When a shorted capacitor of polar (Pca21) Hf0.5Zr0.5O2 (001) between Ir(110) electrodes (8 cation planes thick, ordered alloy, fcc Ir strained to fit the film, abrupt single-domain model, polarization counted from cubic fluorite, polarized from bottom to top, with one O moved from the film's outermost layer into the electrode at the top interface, one per 79 Å², neutral cell) is calculated with r²SCAN+rVV10 (remark: not checked against measurements; an electrode reconstructed; the defect is spread over several sites), the excess Bader electron count due to the defect, summed over the bottom electrode's own atoms is -0.02, the defect-to-top-electrode electron transfer (Bader, electrode atoms only) is 0.14, the Bader charge of the moved O is -0.88 e and the depth of the moved O past the electrode's first metal plane is 1.33 Å.

When the TiN/o-Hf0.5Zr0.5O2/TiN stack in short circuit ((001)-oriented Pca2_1 film, Ti-terminated (111) electrodes) (8 cation planes thick, ordered alloy, rock-salt TiN strained to fit the film, abrupt single-domain model, polarization counted from cubic fluorite, polarized from bottom to top, with one O moved from the film's outermost layer into the electrode at the bottom interface, one per 79 Å², neutral cell) is calculated with r²SCAN+rVV10 (remark: not checked against measurements; an electrode reconstructed; the vacancy moved or changed its form; the defect is spread over several sites; the film became distorted at an interface), the excess Bader electron count due to the defect, summed over the bottom electrode's own atoms is 0.07, the defect-to-top-electrode electron transfer (Bader, electrode atoms only) is 0.07, the Bader charge of the moved O is -1.46 e and the depth of the moved O past the electrode's first metal plane is 1.11 Å.

We ran r²SCAN+rVV10 on the Pt/o-Hf0.5Zr0.5O2/Pt stack in short circuit ((001)-oriented Pca2_1 film, (110)-oriented metal) (8 cation planes thick, ordered alloy, fcc Pt strained to fit the film, abrupt single-domain model, polarization counted from cubic fluorite, polarized from bottom to top, with one O moved from the film's outermost layer into the electrode at the top interface, one per 79 Å², neutral cell) (remark: not checked against measurements; the electrode is strained by up to 5.7%; an electrode reconstructed; the defect is spread over several sites) and found that its excess Bader electron count due to the defect, summed over the bottom electrode's own atoms is 0.07, its defect-to-top-electrode electron transfer (Bader, electrode atoms only) is 0.13, its Bader charge of the moved O is -0.75 e and its depth of the moved O past the electrode's first metal plane is 1.94 Å.

When a shorted capacitor of polar (Pca21) Hf0.5Zr0.5O2 (001) between W(110) electrodes (8 cation planes thick, ordered alloy, bcc W strained to fit the film, abrupt single-domain model, polarization counted from cubic fluorite, polarized from bottom to top, with one O moved from the film's outermost layer into the electrode at the bottom interface, one per 79 Å², neutral cell) is calculated with r²SCAN+rVV10 (remark: not checked against measurements; the moved atom left the layer that it was put in), the excess Bader electron count due to the defect, summed over the bottom electrode's own atoms is -0.01, the defect-to-top-electrode electron transfer (Bader, electrode atoms only) is -0.06, the Bader charge of the moved O is -1.13 e and the depth of the moved O past the electrode's first metal plane is 0.27 Å.